Computed values

[r2SCAN] Sr2ZnGaN in P21/m: 3d orbital population per Zn atom (occupied states) = 9.9, occupied Zn 3d band center relative to the Fermi level = -7.06 eV, 4s orbital population per Ga atom (occupied states) = 1.7, occupied Ga 4s band center relative to the Fermi level = -5.66 eV, 4p orbital population per Ga atom (occupied states) = 2.9, occupied Ga 4p band center relative to the Fermi level = -1.16 eV
[r2SCAN] RhPd3Sn4 in Pm, #6: 5p orbital population per Sn atom (occupied states) = 2.5, occupied Sn 5p band center relative to the Fermi level = -3.38 eV
[r²SCAN+rVV10] CsCuHfSe2S in Cmcm, #63: distance between the nearest copper and sulfur atoms = 2.32 Å, distance between the nearest copper and selenium atoms = 2.40 Å, distance between the nearest hafnium and sulfur atoms = 2.60 Å, distance between the nearest cesium and selenium atoms = 3.51 Å
[r²SCAN+rVV10] C12H8CdN2O3S2 in P-1, #2: energy above the hull (EAH) = 218 meV atom⁻¹, cohesive energy (E_coh) = 5.13 eV atom⁻¹, calculated density = 2.27 g/cc
[r2SCAN] Zr12In3Ga in P4/mmm: CIELAB lightness = 80, color coordinate a* = -2, b* coordinate in CIELAB colour space = 2, chroma in the CIE L*a*b* colour space = 2
[r²SCAN+U] LaMo2F11 in Ibam: net spin moment = 0.0 μB per atom
[r2SCAN] Y2CuAg in P4/mmm, #123: real part ε1 of the complex permittivity for 633 nm light = -3.5, imaginary relative permittivity (2nk) at 633 nm = 6.6
[r²SCAN+rVV10] PCl5 in C2/m, #12: ΔE(VB1–VB2) = 0.00 eV